PtIrCo intermetallic [P3m1] / LDA (remark: not the ground state) / theoretical density 18.81 g/cm3 / average nearest-neighbor distance 2.529 Å / a-axis length 2.671 Å / c lattice constant 6.378 Å / mean Pt–neighbor distance (12 nearest neighbors) 2.681 Å
In2Al4As4BiP [P3m1], 1 + 1 superlattice / r²SCAN / theoretical density 4.757 g/cm3 / average nearest-neighbor distance 2.501 Å / a-axis length 4.142 Å / c lattice constant 20.61 Å / mean P–neighbor distance (4 nearest neighbors) 2.500 Å / mean Bi–neighbor distance (4 nearest neighbors) 2.766 Å
ordered Mo₀.₅W₀.₅S₁.₅Se₀.₅ [P3m1], m/n superlattice, m = 2, n = 2 / PBE+D3(BJ) / theoretical density 7.028 g/cm3 / average nearest-neighbor distance 2.426 Å / a-axis length 3.182 Å / c lattice constant 24.52 Å / mean Mo–neighbor distance (6 nearest neighbors) 2.432 Å / mean W–neighbor distance (6 nearest neighbors) 2.440 Å
Na₂BiSbS₃Se [Imm2], m/n superlattice, m = 1, n = 1 / GGA-PBE / theoretical density 4.760 g/cm3 / average nearest-neighbor distance 2.801 Å / a-axis length 5.662 Å / unit-cell edge length b 5.728 Å / c lattice constant 11.87 Å / mean Bi–neighbor distance (6 nearest neighbors) 2.855 Å
ordered ZnTe₀.₂₅S₀.₂₅Se₀.₅ [P3m1], m/n superlattice, m = 1, n = 1 / r²SCAN / theoretical density 5.149 g/cm3 / average nearest-neighbor distance 2.435 Å / a-axis length 4.035 Å / c lattice constant 13.25 Å / mean S–neighbor distance (4 nearest neighbors) 2.404 Å / mean Te–neighbor distance (4 nearest neighbors) 2.580 Å
ordered Hf₀.₅Zr₀.₅O₂ [Pca2₁], m/n superlattice, m = 2, n = 2 / GGA-PBEsol / theoretical density 8.349 g/cm3 / average nearest-neighbor distance 2.061 Å / a-axis length 5.231 Å / unit-cell edge length b 10.05 Å / c lattice constant 5.048 Å / mean Hf–neighbor distance (7 nearest neighbors) 2.135 Å
ordered Sr₀.₅Ba₀.₅Hf₀.₅Zr₀.₅O₃ [P4/mmm], m/n superlattice, m = 2, n = 2 / r²SCAN / theoretical density 6.830 g/cm3 / average nearest-neighbor distance 2.239 Å / a-axis length 4.156 Å / c lattice constant 16.63 Å / mean Zr–neighbor distance (6 nearest neighbors) 2.084 Å / mean Hf–neighbor distance (6 nearest neighbors) 2.073 Å
ordered Zn₀.₅Hg₀.₅HfO₃ [R32], m/n superlattice, m = 1, n = 1 / GGA-PBEsol / theoretical density 9.691 g/cm3 / average nearest-neighbor distance 2.030 Å / a-axis length 5.435 Å / c lattice constant 14.45 Å / mean Hg–neighbor distance (3 nearest neighbors) 2.177 Å / mean Zn–neighbor distance (3 nearest neighbors) 1.944 Å
calcium magnesium cadmium chloride CaMgCd₂Cl₈ [P2/m], m/n superlattice, m = 1, n = 1 / PBE+D3(BJ) / theoretical density 3.201 g/cm3 / average nearest-neighbor distance 2.604 Å / a-axis length 6.641 Å / unit-cell edge length b 3.843 Å / c lattice constant 11.85 Å / angle β between the conventional lattice vectors a and c 100.9 deg
ordered Ba₀.₅Sr₀.₅PtAs₀.₅P₀.₅ [P3̄m1], m/n superlattice, m = 2, n = 2 / GGA-PBEsol / theoretical density 8.497 g/cm3 / average nearest-neighbor distance 2.720 Å / a-axis length 4.187 Å / c lattice constant 18.57 Å / mean As–neighbor distance (3 nearest neighbors) 2.418 Å / mean P–neighbor distance (3 nearest neighbors) 2.417 Å
lanthanum cobalt nickel germanide LaCoNiGe₂ [P4/mmm], m/n superlattice, m = 2, n = 2 / GGA-PBE / theoretical density 7.615 g/cm3 / average nearest-neighbor distance 2.553 Å / mean Ni–neighbor distance (4 nearest neighbors) 2.386 Å / mean Co–neighbor distance (4 nearest neighbors) 2.370 Å
Mg₆SSe₅ [Cm] / r²SCAN / theoretical density 3.102 g/cm3 / average nearest-neighbor distance 2.531 Å / a-axis length 21.74 Å / unit-cell edge length b 4.182 Å / c lattice constant 6.743 Å / angle β between the conventional lattice vectors a and c 90.02 deg
ZrSeTe [C2/m] / PBE+D3(BJ) / theoretical density 6.194 g/cm3 / average nearest-neighbor distance 2.745 Å / a-axis length 14.19 Å / unit-cell edge length b 3.802 Å / c lattice constant 6.602 Å / angle β between the conventional lattice vectors a and c 116.3 deg
ordered Ti₂Al₀.₅Ga₀.₅C [P3̄m1], m/n superlattice, m = 2, n = 2 / GGA-PBEsol / theoretical density 4.804 g/cm3 / average nearest-neighbor distance 2.278 Å / a-axis length 3.041 Å / c lattice constant 26.94 Å / mean Ga–neighbor distance (12 nearest neighbors) 2.925 Å / mean Al–neighbor distance (12 nearest neighbors) 2.956 Å
La2MnCoSiGe [Pm], 2 + 2 superlattice / GGA-PBEsol / theoretical density 6.921 g/cm3 / average nearest-neighbor distance 2.561 Å / a-axis length 7.085 Å / unit-cell edge length b 4.083 Å / c lattice constant 8.169 Å / angle β between the conventional lattice vectors a and c 90.00 deg
Ag₂InSn intermetallic [P2/c], m/n superlattice, m = 4, n = 4 / GGA-PBEsol / theoretical density 9.065 g/cm3 / average nearest-neighbor distance 2.909 Å / a-axis length 4.860 Å / unit-cell edge length b 13.02 Å / c lattice constant 5.633 Å / angle β between the conventional lattice vectors a and c 112.6 deg
Cs2Ca2Br3Cl3 [P-3m1], 2 + 2 superlattice / GGA-PBE / theoretical density 3.052 g/cm3 / average nearest-neighbor distance 3.031 Å / a-axis length 7.824 Å / c lattice constant 14.20 Å / mean Br–neighbor distance (2 nearest neighbors) 2.896 Å / mean Cl–neighbor distance (2 nearest neighbors) 2.747 Å
LuScPBi [P2₁/m], m/n superlattice, m = 2, n = 2 / GGA-PBEsol / theoretical density 8.336 g/cm3 / average nearest-neighbor distance 2.737 Å / a-axis length 8.254 Å / unit-cell edge length b 3.906 Å / c lattice constant 11.41 Å / angle β between the conventional lattice vectors a and c 95.13 deg
SbAsS₂I₂ [P2₁/m], m/n superlattice, m = 4, n = 4 / r²SCAN+D3(BJ) / theoretical density 4.927 g/cm3 / average nearest-neighbor distance 2.586 Å / a-axis length 8.603 Å / unit-cell edge length b 3.966 Å / c lattice constant 20.33 Å / angle β between the conventional lattice vectors a and c 90.18 deg
TaWSe₂S₂ [P6̄m2], m/n superlattice, m = 2, n = 2 / rev-vdW-DF2 / theoretical density 8.155 g/cm3 / average nearest-neighbor distance 2.511 Å / a-axis length 3.310 Å / c lattice constant 12.59 Å / mean S–neighbor distance (3 nearest neighbors) 2.474 Å / mean Se–neighbor distance (3 nearest neighbors) 2.547 Å
CuAu-ordered Ga₀.₅In₀.₅P [P4̄m2] / GGA-PBE / theoretical density 4.347 g/cm3 / average nearest-neighbor distance 2.449 Å / a-axis length 4.041 Å / c lattice constant 5.765 Å / mean In–neighbor distance (4 nearest neighbors) 2.553 Å
Mg₃Sn₃S₄Se₂ [P2/c], m/n superlattice, m = 2, n = 2 / GGA-PBE / theoretical density 4.335 g/cm3 / average nearest-neighbor distance 2.673 Å / a-axis length 9.693 Å / unit-cell edge length b 8.133 Å / c lattice constant 6.955 Å / angle β between the conventional lattice vectors a and c 91.85 deg
FeMo [P4/mmm], 3 + 3 superlattice / GGA-PBE / theoretical density 9.181 g/cm3 / average nearest-neighbor distance 2.592 Å / a-axis length 3.074 Å / c lattice constant 8.719 Å / mean Mo–neighbor distance (8 nearest neighbors) 2.662 Å / mean Fe–neighbor distance (8 nearest neighbors) 2.569 Å; vs measured: FeMo (P42/mnm): density = 9 g/cm³
ordered Mg₀.₅Zn₀.₅SnO₃ [Pm], m/n superlattice, m = 2, n = 2 / GGA-PBEsol / theoretical density 5.951 g/cm3 / average nearest-neighbor distance 2.035 Å / a-axis length 7.050 Å / unit-cell edge length b 3.417 Å / c lattice constant 9.813 Å / angle β between the conventional lattice vectors a and c 92.74 deg